Calculated properties

Compound & Symmetry & Theory & Remark & Result \\
\hline
BSi2Bi & I-42d & r2SCAN & - & calculated density 5.890 g/cm3; mean NN distance 2.215 Å; a 5.451 Å; c-axis length 10.47 Å; mean distance between the bismuth site and the 4 closest atoms 2.687 Å \\
AuFeI$_{4}$ & I-4 & r2SCAN & not the ground state & calculated density 5.383 g/cm3; mean NN distance 2.599 Å; a 6.315 Å; c-axis length 11.77 Å; mean distance between the gold site and the 4 closest atoms 2.781 Å \\
CuRuSi$_{2}$Sr & I-4m2 & r2SCAN & - & calculated density 5.783 g/cm3; mean NN distance 2.555 Å; a 4.091 Å; c-axis length 10.58 Å; mean distance between the copper site and the 4 closest atoms 2.389 Å \\
Mo$_{2}$N$_{4}$TaW & Pmm2 & r2SCAN & - & calculated density 12.37 g/cm3; mean NN distance 2.169 Å; a 2.885 Å; length of lattice vector b 5.720 Å; c-axis length 4.986 Å; mean distance between the nitrogen site and the 6 closest atoms 2.194 Å \\